First-principles data

Compound  Space group  System  Method  Remark  Result
amorphous In-Ga-Zn-O (In:Ga:Zn = 2:3:1)  -  O atom (neighbours Ga at 1.95 Å (which has 5 O), Zn at 1.99 Å (4 O), In at 2.13 Å (6 O); 3.48 Å from the defect) at an O vacancy (charge 0; the missing O was bonded to 1 In and 2 Ga; nearest metals In at 1.4 Å, Ga at 2.0 Å, Ga at 2.5 Å, Zn at 3.5 Å and Ga at 3.5 Å)  r2SCAN ΔSCF  not checked against measurements; a learned potential made the glass  oxygen 1s core-level binding energy minus its mean value in the film without defects -0.15 eV
am-InGaZnO4 with a surface OH concentration of 6.9 per nm²  -  O atom (bonded to H and C, and to Ga of the surface; donating an H bond to O) of intact adsorbed MeOH, θ = 0.86 nm⁻²  PBEsol ΔSCF on r2SCAN+rVV10 geometries  not checked against measurements; one small patch, and a learned potential made the glass; the surface is metastable, as it has a lower form; at best metastable, as a reacted form is lower  shift in oxygen 1s binding energy from that of oxygen bonded to hydrogen and carbon in methanol vapour -1.01 eV
alpha-alumina  -  C_i defect, charge +2, atom: O with 1 C at 1.51 Å and 3 Al at 1.96 to 2.05 Å, 1.5 Å from the defect  PBEsol ΔSCF on r2SCAN geometries  such values missed their lab check; metastable, as the same atoms form a lower defect  O 1s core-level shift relative to the perfect crystal 2.53 eV
amorphous In-Ga-Zn-O (In:Ga:Zn = 5:1:6)  -  O atom (of a hydroxyl; neighbours Zn at 1.99 Å (which has 4 O), In at 2.28 Å (6 O), In at 2.38 Å (4 O); H at 0.975 Å; 0.97 Å from the defect) at interstitial H (charge -1; as a hydroxyl; nearest metals Zn at 2.4 Å, In at 2.6 Å, In at 2.8 Å, In at 2.9 Å and In at 3.1 Å)  r2SCAN ΔSCF  a learned potential made the glass; metals trap two of the electrons, and in HSE06 such forms are almost never as stable as charge +1; includes a lasting rearrangement of the glass; without the cell's charged background, about 0.2 eV higher per unit of positive charge  oxygen 1s core-level binding energy minus its mean value in the film without defects 1.51 eV
Si4O5N2 film on the Si(001) substrate  -  O atom (bonded to 2 Si at 1.63 to 1.64 Å with an angle of 139°; 2.6 Å from the defect's centre; 1.4 Å into the amorphous Si4O5N2 from the interface) at an O vacancy (charge 0; 1.3 Å into the amorphous Si4O5N2 from the interface) in a stack  HSE06 ΔSCF  atoms' shifts narrowly missed their lab check; one small model of the interface  E_B(O 1s, with defect) − E_B(O 1s, same atom without defect) -0.28 eV
amorphous Ga2O3  -  O atom (neighbours Ga at 1.88 Å (which has 5 O), Ga at 1.92 Å (5 O), Ga at 1.96 Å (5 O)), melt-quench model no. 4, without defects  HSE06 ΔSCF on r2SCAN geometries  not checked against measurements; a learned potential made the glass  oxygen 1s core-level binding energy minus its mean value in the film without defects -0.45 eV
α-quartz silica  -  P_Si–Vac_O center, charge -1, atom: O with 1 Si at 1.63 Å and 1 P at 1.67 Å, 1.5 Å from the defect  HSE06 ΔSCF on r2SCAN geometries  such values missed their lab check  O 1s core-level shift relative to the perfect crystal -1.29 eV
Al-doped HfO2/SiO2/Si(001)  -  O atom (bonded to 2 Si at 1.62 to 1.65 Å with an angle of 140°; 3.3 Å from the defect's centre; 1.0 Å into the amorphous SiO2 from the Si/SiO2 interface at the channel's lower face) at a Si dangling bond (backed by three Si) (charge 0; spin moment 1 μB; 0.7 Å into the Si from the Si/SiO2 interface at the channel's lower face) in a stack  r2SCAN ΔSCF on HSE06 geometries  atoms' shifts narrowly missed their lab check; one small model of the interface; the mean of any spin-split line  E_B(O 1s, with defect) − E_B(O 1s, same atom without defect) -0.03 eV
bare monoclinic HfO2(001)  -  O atom (bonded to H and C, and to Hf of the surface; donating an H bond to O) of intact adsorbed acetic acid, coverage 0.95 per nm²  r2SCAN ΔSCF on r2SCAN+rVV10 geometries  not checked against measurements; the surface is metastable, as it has a lower form; at best metastable, as a reacted form is lower; a bond of the surface opens  XPS chemical shift of O 1s vs. O bonded to H and C in the free AcOH molecule -1.43 eV; initial-state part of the O 1s shift (relative to O bonded to H and C in gaseous AcOH) 0.63 eV; final-state (screening) part of the O 1s shift (relative to O bonded to H and C in gaseous AcOH) -2.06 eV
bilayer of a-HfO2 on top of a-In2O3  -  O atom (bonded to 1 H at 0.99 Å and 2 Hf at 2.06 to 2.12 Å; bonded to the added H; 1.7 Å into the amorphous HfO2 from the interface) at an O vacancy with added 2 H (charge +4; 0.3 Å into the amorphous In2O3 from the interface) in a stack  PBEsol ΔSCF on HSE06 geometries  atoms' shifts narrowly missed their lab check; one small model of the interface; includes a wider rearrangement of the stack; atoms move off their sites; the passivant doesn't stay bonded at the defect; includes this model's interface dipole  O 1s chemical shift from the average binding energy in the bulk-like region of the amorphous In2O3 in the absence of the defect 1.76 eV; initial-state O 1s CLS vs. the mean line of the defect-free a-In2O3 interior 0.64 eV; final-state contribution to the O 1s core-level shift relative to the mean line inside defect-free amorphous In2O3 1.12 eV
amorphous In-Ga-Zn-O (In:Ga:Zn = 1:1:2)  -  O atom (of a hydroxyl; neighbours Zn at 1.98 Å (which has 4 O), In at 2.19 Å (5 O), In at 2.53 Å (6 O); H at 0.970 Å; 0.97 Å from the defect) at interstitial H (charge +1; as a hydroxyl; nearest metals Zn at 2.3 Å, In at 2.6 Å, In at 2.8 Å, Ga at 2.8 Å and Zn at 3.3 Å)  r2SCAN ΔSCF  a learned potential made the glass; without the cell's charged background, about 0.2 eV higher per unit of positive charge  oxygen 1s core-level binding energy minus its mean value in the film without defects 1.92 eV
rutile germanium dioxide  P42/mnm  Zr_Ge defect, charge 0, atom: O with 2 Ge at 1.86 to 1.87 Å and 1 Zr at 2.04 Å, 2.0 Å from the defect  PBEsol ΔSCF on r2SCAN geometries  such values missed their lab check  O 1s core-level shift relative to the perfect crystal -0.34 eV
bilayer of a-HfO2 on top of a-InGa3Zn2O8  -  O atom (bonded to 2 Ga at 1.80 to 1.91 Å and 1 Zn at 1.95 Å; 2.7 Å from the defect's centre; 5.6 Å into the amorphous InGa3Zn2O8 from the interface) at an O vacancy with added N (charge 0; spin moment 1 μB; 6.4 Å into the amorphous InGa3Zn2O8 from the interface) in a stack  r2SCAN ΔSCF on HSE06 geometries  atoms' shifts narrowly missed their lab check; one small model of the interface; the mean of any spin-split line  O 1s chemical shift from the average binding energy in the bulk-like region of the amorphous InGa3Zn2O8 in the absence of the defect -0.05 eV
amorphous In-Ga-Zn-O (In:Ga:Zn = 1:2:1)  -  O atom (neighbours Ga at 1.86 Å (which has 4 O), Zn at 1.99 Å (4 O), In at 2.24 Å (5 O)), melt-quench model no. 3, without defects  r2SCAN ΔSCF  not checked against measurements; a learned potential made the glass  oxygen 1s core-level binding energy minus its mean value in the film without defects 0.08 eV
amorphous In-Ga-Zn oxide (In:Ga:Zn = 3:1:2)  -  O atom (neighbours Ga at 1.85 Å (which has 5 O), Zn at 1.97 Å (4 O), Zn at 2.02 Å (4 O), In at 2.25 Å (4 O); 2.87 Å from the defect) at an O vacancy (charge 0; the missing O was bonded to 2 In and 1 Ga; nearest metals In at 1.5 Å, In at 1.6 Å, Ga at 2.9 Å, Ga at 3.1 Å and In at 3.4 Å)  HSE06 ΔSCF on r2SCAN geometries  not checked against measurements; a learned potential made the glass; it may ionize in a larger cell; includes a lasting rearrangement of the glass  oxygen 1s core-level binding energy minus its mean value in the film without defects -0.17 eV
clean (0001) surface of ruthenium  -  O atom (bonded to 3 Ru of the surface; one of 2 alike) of reacted O2 (split into 2 × O (on Ru)), θ = 0.99 nm⁻²  RPBE ΔSCF on r2SCAN+rVV10 geometries  not checked against measurements; other products may be lower  O 1s CLS relative to O coordinated to 2 H in an isolated H2O molecule, with the pre-adsorption surface work function added -4.76 eV